barium metatantalate (BaTa2O6) (Pbam), (100)-oriented surface, 12.2 Å film | PBEsol | electron affinity (EA): 3.2 eV
ordered AlP0.5Sb0.5 (11-20) surface (R3m), 4.1 Å film | PBE0@PBE | electron affinity (EA): 3.1 eV
c-boron nitride (110) surface, 6.4 Å film | HSE06@PBE | electron affinity (EA): 3.8 eV [expt.: BN (cubic, F-43m): electron affinity -0.3 eV]
orthorhombic barium diiodide (001) surface, 21.7 Å film | PBE | electron affinity (EA): 2.3 eV
monoclinic KO3Cl (010) surface, 11.2 Å film | PBE0@PBE | electron affinity (EA): 0.6 eV
Ga2AlPAs2 (010) surface (Imm2), 11.9 Å film | PBEsol | electron affinity (EA): 4.3 eV
Zn3S2Se (11-20) surface (P3m1), 7.7 Å film | HSE06 | electron affinity (EA): 3.1 eV
dibismuth tritelluride (Bi2Te3) (R-3m), two-dimensional structure, 3 layers | HSE06 | electron affinity (EA): 4.4 eV [expt.: Bi2Te3 (R-3m): electron affinity 5.2 eV]
MgSnO2 (010) surface (P2_1/m), 3.5 Å film | PBE | electron affinity (EA): 3.0 eV
rutile germanium(IV) oxide (001) surface (P4_2/mnm), 4.4 Å film | PBEsol | electron affinity (EA): 6.5 eV
zinc blende boron monoarsenide (110) surface, 11.8 Å film | HSE06@PBE | electron affinity (EA): 4.5 eV
copper monoiodide (CuI) (P3m1), two-dimensional structure, 3 layers | PBEsol+D3(BJ) | electron affinity (EA): 3.0 eV [expt.: CuI (F-43m): electron affinity 3 eV]